Simulation summary

With DFT (r2SCAN), we obtain for Ta2Co2RuIrZn2 (space group P-4m2) a Ta-5d N(E_F) per eV per Ta atom of 0.32, a Co-3d N(E_F) per eV per Co atom of 0.28, a Ru-4d N(E_F) per eV per Ru atom of 0.34, an Ir-5d N(E_F) per eV per Ir atom of 0.18 and a Zn-3d N(E_F) per eV per Zn atom of 0.010.

Calculations on Y3CoBi (space group P21/m) with r2SCAN+rVV10 yield an Y-4d N(E_F) per eV per Y atom of 0.87, a Co-3d N(E_F) per eV per Co atom of 0.46, a Bi-6s N(E_F) per eV per Bi atom of 0.017 and a Bi-6p N(E_F) per eV per Bi atom of 0.10.

Calculations on KEuZnTe3 (space group Cmcm) with r2SCAN+rVV10 yield a Eu-5d N(E_F) per eV per Eu atom of 0.069, a Eu-4f N(E_F) per eV per Eu atom of 1.71, a Zn-3d N(E_F) per eV per Zn atom of 0.013, a Te-5s N(E_F) per eV per Te atom of 0.003 and a Te-5p N(E_F) per eV per Te atom of 0.47.

Calculations on Fe4Ni5Pt3 (space group P-1) with DFT (r2SCAN) yield a Fe-3d N(E_F) per eV per Fe atom of 0.69, a Ni-3d N(E_F) per eV per Ni atom of 0.77 and a Pt-5d N(E_F) per eV per Pt atom of 0.33.

Calculations on rhombohedral Ca₃PdPt₆B₂ (space group R3̄m) with DFT (r2SCAN) yield a Ca-3d N(E_F) per eV per Ca atom of 0.12, a Pd-4d N(E_F) per eV per Pd atom of 0.13, a Pt-5d N(E_F) per eV per Pt atom of 0.12 and a B-2p N(E_F) per eV per B atom of 0.16.

With DFT (r2SCAN), we obtain for orthorhombic Pd₃Ge (space group Pnma) a Pd-4d N(E_F) per eV per Pd atom of 0.14, a Ge-4s N(E_F) per eV per Ge atom of 0.048 and a Ge-4p N(E_F) per eV per Ge atom of 0.18.

Calculations on TiCo5 (space group Cmmm) with DFT (r2SCAN) yield a Ti-3d N(E_F) per eV per Ti atom of 0.46 and a Co-3d N(E_F) per eV per Co atom of 0.58.

With DFT (r2SCAN), we obtain for hexagonal CaZnGe (space group P6₃/mmc) a Ca-3d N(E_F) per eV per Ca atom of 0.29, a Zn-3d N(E_F) per eV per Zn atom of 0.008, a Ge-4s N(E_F) per eV per Ge atom of 0.003 and a Ge-4p N(E_F) per eV per Ge atom of 0.18.

With DFT (r2SCAN), we obtain for orthorhombic ordered ScGa₁.₅Al₁.₅ (space group Pmmm) a Sc-3d N(E_F) per eV per Sc atom of 0.52, a Ga-4s N(E_F) per eV per Ga atom of 0.064, a Ga-4p N(E_F) per eV per Ga atom of 0.17 and an Al-3p N(E_F) per eV per Al atom of 0.19.

Calculations on orthorhombic Ni₁₄CuGa (space group Amm2) with DFT (r2SCAN) yield a Ni-3d N(E_F) per eV per Ni atom of 1.09, a Cu-3d N(E_F) per eV per Cu atom of 0.19, a Ga-4s N(E_F) per eV per Ga atom of 0.094 and a Ga-4p N(E_F) per eV per Ga atom of 0.23.

With r2SCAN+rVV10, we obtain for Ba5SrBi4 (space group C2/m) a Ba-5d N(E_F) per eV per Ba atom of 0.064, a Sr-4d N(E_F) per eV per Sr atom of 0.044, a Bi-6s N(E_F) per eV per Bi atom of 0.001 and a Bi-6p N(E_F) per eV per Bi atom of 0.061.

With r2SCAN+rVV10, we obtain for monoclinic NaAg₂IrCl₈ (space group P2/m) an Ag-4d N(E_F) per eV per Ag atom of 0.52, an Ir-5d N(E_F) per eV per Ir atom of 2.02 and a Cl-3p N(E_F) per eV per Cl atom of 0.41.